First-principles data

When orthorhombic In3GeO6 [Cmc2_1, No. 36] is calculated with r²SCAN, the volume is 12.9 Å³/atom.